At the HSE06 level, Ag interstitial migration in monoclinic zirconia (path: the lowest for long-range travel, charge +2) (remark: not checked against measurements) shows an activation barrier for hopping of 2.66 eV.
At the rev-vdW-DF2//r2SCAN+rVV10 level, CO adsorbed on α-quartz SiO2(10-10) with 7.6 vicinal silanols per nm² (coverage 0.76 per nm², intact) (remark: the same calculation in r2SCAN+rVV10 missed its lab check) shows an adsorption energy, defined as E(adsorbate/surface) − E(surface) − E(free adsorbate) of -0.16 eV.
At the r²SCAN level, the Σ3 (112)[1-10] symmetric tilt CSL boundary in CsCl-type NiAl with Ni substituted by Mo (substituted for Ni where the boundary is most open, one solute atom per 0.80 nm² of grain boundary) (remark: not checked against measurements) shows a segregation energy relative to a substitutional site in bulk NiAl (negative = favorable segregation) of -0.32 eV.
At the PBE0-D3(BJ)/SMD//B3LYP-D4 level, the splitting of the germanium model compound Ge(GeH3)(OH)F-GeH3 at the Ge-Ge bond by the HF2⁻ anion in water (explicit solvation by 3 further H2O, 1 mol dm⁻³ etchant, by an associative mechanism) (remark: this method missed its lab check; no saddle was found, so a constrained structure stands in for it) shows a ΔG(separated reactants → TS2) for Ge–Ge bond cleavage at 25 °C of 125.6 kJ mol⁻¹.
At the HSE06 on r2SCAN geometries level, an In atom (bonded to 5 O at 2.05 to 2.54 Å) in amorphous phase of In-Ga-Zn-O with 1:2:1 cation stoichiometry (defect-free quenched configuration #7) (remark: such values missed their lab check, which had only other elements; a learned potential made the glass) shows an indium-115 quadrupolar coupling C_Q of -350 MHz.
According to r2SCAN+rVV10, the band of the bend of OH bonded to Si (mixed with the rock of CH3 bonded to N; the highest in wavenumber of 4 such; one mode per cell) at the reacting site after the step O-H* + Hf(NMe2)4 → O-Hf(NMe2)3* + HNMe2 on 4H-SiC(0001) passivated with one OH group per surface silicon (supercell cross-section 1.0 nm²) (remark: not checked against measurements; an idealized termination; the product may have lower forms) has an infrared intensity per cell for polarization perpendicular to the surface of 51 km/mol.
At the LAK with a full core hole on r2SCAN geometries level, the mean spectrum of 8 random O atoms in amorphous phase of In-Ga-Zn-O with 5:1:3 cation stoichiometry (melt-quench model no. 5, without defects, 1 eV smearing, energy calibration from the experimental ZnO peak position) (remark: not checked against measurements; a learned potential made the glass) shows an O K-edge peak absorption cross section (single peak) of 0.88 Mb.
According to rev-vdW-DF2, an ordered monolayer of the phosphonic acid C18H39O3P (R-PO(OH)2 → RPO3* + H2, R = octadecyl) on bare Ni(111) (3.21 molecules per nm², 1 per cell) (remark: not checked against measurements; uncertain by about 0.2 μB) has a spin moment change Δms of the FM slab on coating of 0.4 μB per molecule.
At the r2SCAN + harmonic transition-state theory level, a regular hafnium–oxygen bond near the interface of HfO2 on germanium(001) (1.8 Å into the amorphous HfO2 from interface 1, the upper (001) face of Ge against HfO2, total charge 0, reaction: among the atoms of Hf-O + HF, a step that breaks O-Hf, O-Hf, O-Hf, O-Hf, Hf-O and O-H and forms O-Hf and O-H) (remark: one path at one site in one model; a more direct path may be much lower; only H's modes are counted, with one too many at the saddle; no tunnelling; not checked against measurements) shows a deuterium kinetic isotope effect (kH/kD) on the forward rate constant at 125 °C of 1.7, a deuterium kinetic isotope effect (kH/kD) on the forward rate constant at 400 °C of 1.4, a hydrogen/deuterium rate ratio of the back reaction at 125 °C of 1.5 and a hydrogen/deuterium rate ratio of the back reaction at 400 °C of 1.4.
According to r2SCAN+rVV10, Ca_Mo in 3R-molybdenum disulfide [R3m, no. 160] (remark: the spin is unsure) has a N_unpaired (q = 0) of 2, a N_unpaired (q = -1) of 1, a N_unpaired (q = -2) of 0.0, a local magnetic moment on the Ca atom in charge state 0, within its PAW sphere of 0.04 Bohr magnetons and a local magnetic moment on the Ca atom in charge state -1, within its PAW sphere of 0.02 Bohr magnetons.
According to B2GP-PLYP-D3(BJ)//ωB97X-D3(BJ), the gas-phase dissociative ionization e⁻ + MgCp2(NH3) → MgCp(NH3)⁺ + Cp + 2 e⁻ (remark: not checked against measurements) has a thermochemical threshold at 0 K of 8.09 eV.
At the r²SCAN level, interstitial N2 in amorphous In-Ga-O (In:Ga = 1:5) (sites beside voids, averaged) (remark: a learned potential made the glass; not checked against measurements; a lower hop is often missed; one hop doesn't show how mobile it is) shows a minimum Ea for one intersite jump of N2 (q = 0) of 1.97 eV.
At the HSE06 level, K_Al in luzonite Ga0.75Al0.25As (ordered phase of the alloy) (remark: a charge may not be stable) shows a no-phonon line energy for electron trapping by the defect in charge state -1 of 0.85 eV, a dFC (electron capture, initial charge state -1) of 0.24 eV, an average phonon energy for electron capture in charge state -1 of 22 meV, a Huang–Rhys factor (lower bound) for electron capture in the -1 charge state of 11.1, a classical activation energy for non-radiative electron capture by a centre of charge -1 of 0.38 eV and a luminescence peak if a centre of charge -1 captures an electron radiatively of 0.61 eV.
At the HSE06-D3(BJ)//r2SCAN+rVV10 level, the reaction Al* + F* + HNMe2(g) → Al(NMe2)* + HF(g) at a top Al atom (originally bonded to 6 F) on α-AlF3(01-12) at its sixfold-coordinated site (1.92 nm^2 surface supercell) (remark: not checked against measurements) shows a ligand-uptake reaction energy of 1.13 eV.
At the LAK on r2SCAN geometries level, an O atom (bonded to 2 In and 1 Ga; 2.67 Å from the defect) at interstitial H (charge -1; as H on metal; nearest metals Ga at 1.6 Å, In at 1.9 Å, Ga at 2.9 Å, Ga at 3.3 Å and In at 3.6 Å) in amorphous In-Ga oxide (In:Ga = 1:2) (remark: such values missed their lab check; a learned potential made the glass; usually not the lowest form at this charge) shows a ¹⁷O NMR quadrupolar coupling parameter C_Q of 4.10 MHz.
According to HISS, H_i near the SiO2/Si(001) interface in model 2 (d = 0.1 Å into Si from interface 1, 2-fold Si coordination for q = +1, 1-fold for q = -1) (remark: one site in one model; a metastable level in HSE06; includes a wider rearrangement of the stack; its rebonding leaves an atom further out short of a bond; the same calculation in HSE06 missed its lab check) has an energy of the 0/-1 charge transition level above the valence-band maximum of silicon of 0.99 eV.
According to r2SCAN+rVV10, the etch step (*N)2(*NH)Si(NH2) + HF(g) + HF(g) → (*N)2(*NH)SiF + HF(g) + NH3(g) (HF replacing NH2, with a second HF as the proton's relay) on β-Si3N4(0001) surface with 6.0 NH2 and 6.0 NH groups per nm² (1.50 nm^2 surface supercell) (remark: this method missed its lab check on barriers; a higher saddle may lie on the way; the saddle covers only a later part of the step) has a forward activation barrier starting from the adsorbed reactant of 1.15 eV.
According to PBEsol ΔSCF on r2SCAN+rVV10 geometries, a surface O atom (bonded to Ti, and to Ti of the adsorbate; 0.4 Å above the adsorbate-free surface's top heavy atom) beside the adsorbed product of the step O-Ti(C5Me5)(OMe)2* + H2O → O-Ti(C5Me5)(OH)(OMe)* + MeOH (earlier: Ti(C5Me5)(OMe)3 binds at O-H and loses OMe as MeOH) on hydroxylated anatase TiO2(001), with 4.7 terminal OH per nm² (coverage 0.78 per nm²) (remark: its lab check passed, but had no case like this; the real surface's full reconstruction is left out; the product may have lower forms) has a BE(O 1s) relative to E_vac of the surface prior to adsorption (single-line experimental calibration) of 535.52 eV and a ΔBE(O 1s) vs. the substrate peak of -0.17 eV.
At the r²SCAN level, W migration by the vacancy mechanism in RhSi [Pnma] (on Rh's site, paired with a vacancy of Rh, axes b < a < c) (remark: not checked against measurements) shows an impurity–vacancy binding energy (positive if attractive) of 0.25 eV.
At the HSE06 on r2SCAN geometries level, an O atom (bonded to 1 In and 3 Zn; 3.38 Å from the defect) at an O vacancy (charge +2; the missing O was bonded to 1 In, 1 Ga and 1 Zn; nearest metals Zn at 2.7 Å, Zn at 2.7 Å, Ga at 2.8 Å, In at 3.1 Å and Ga at 3.6 Å) in amorphous phase of In-Ga-Zn-O with 2:1:2 cation stoichiometry (remark: such values missed their lab check; a learned potential made the glass; includes a lasting rearrangement of the glass) shows a ¹⁷O NMR quadrupolar coupling parameter C_Q of -3.09 MHz.
At the ωB97M-V/SMD//B3LYP-D4 level, the Br2-induced oxidation in water of the In–P linkage in an In(OH)2(H2O)–PH2 cluster representing InP (explicit solvation by 3 extra waters, 1 molar etchant, oxidation in more than one elementary step) (remark: this method missed its lab check; the change with temperature is unreliable; rough, as its top isn't a saddle; the metal has fewer neighbors than in many solids, so may react far more easily than its film; the metal may hold too few waters; ωB97M-V's barriers on metals are below measured ones) shows a Gibbs free energy barrier at 80 °C (largest rise from the reactants or any preceding minimum) of 22.7 kJ mol⁻¹ and a per-bond log10 TST rate (rate in s⁻¹) for 1 M etchant at T = 80 °C of 9.5.
At the PBEsol level, wurtzite BeO containing 4.17 at.% zinc relative to total cations (stress-free, single Be46Zn2O48 special quasirandom structure, collective polarization reversal through the hexagonal-BN-like intermediate) (remark: the same calculation in r2SCAN+rVV10 missed its lab check; real films switch at far lower fields) shows an intrinsic coercive field for forward switching, from the steepest slope of the energy path of 49.9 MV/cm and an intrinsic switching field from the maximum slope of the energy path, backward of 49.7 MV/cm.
According to HSE06 at r2SCAN's lattice, N on O's site next to Ti on Hf's site in HfO2 [Pca21] (charge +1, at a 3-fold site of O, C1 symmetry, local vibrational mode: the only one, mainly a stretch of O-N) (remark: its lab check passed, but had no case like this; may lie within the host's longitudinal optical band) has a harmonic wavenumber of 890 cm-1.
At the r²SCAN level, tetragonal copper dialuminide (CuAl2) [I4/mcm, no. 140] (C16 crystal, stretched in the [110] direction, cell otherwise free to relax) (remark: the structure may change to another form before the highest stress; past the first instability in r2SCAN) shows an elastic strain energy per atom under a tensile strain of 27.5% of 255.2 meV per atom.